* GeSiN2O (P21): MACE-MPA-0 (machine-learned potential) volume per atom 13.2 Å3/atom
* Re2CoB2 (P4/mbm, #127): SevenNet-0 (machine-learned potential) volume per atom 10.2 Å3/atom